Computed values

1. CdZnSiGeAs4 in I-4: DFT-HSE06 average electron effective mass 0.07 mₑ
2. BiLaO2Te in I4mm, tetragonal: DFT-HSE06 average electron effective mass 0.21 mₑ
3. ordered Cd0.5Mg0.125Zn0.375O in P1, triclinic: mBJ average electron effective mass 0.31 mₑ
4. ordered In0.2Al0.6Ga0.2Sb in Cm, monoclinic: MGGAC (remark: doubtful) average electron effective mass 0.29 mₑ
5. germanium diiodide in P63mc, hexagonal, free-standing 2D crystal, 4L: MS0 average electron effective mass 0.24 mₑ
6. InSrBF6 in P1, triclinic: DFT-HSE06 average electron effective mass 0.85 mₑ
7. BiCa2PO6 in Cmc21, orthorhombic: DFT-r2SCAN average electron effective mass 0.94 mₑ
8. HgBeS2 in R3m, rhombohedral: DFT-r2SCAN average electron effective mass 0.17 mₑ
9. KTlCdSiS4 in I222: mBJ (remark: doubtful) average electron effective mass 0.90 mₑ
10. Lu2S2Te in Immm, orthorhombic: rev-vdW-DF2 average electron effective mass 0.52 mₑ
11. ScBiSe3 in P21/m: DFT-r2SCAN average electron effective mass 0.65 mₑ
12. ordered Mg0.5Hg0.25Zn0.25Te in P3m1, trigonal: AM05 average electron effective mass 0.09 mₑ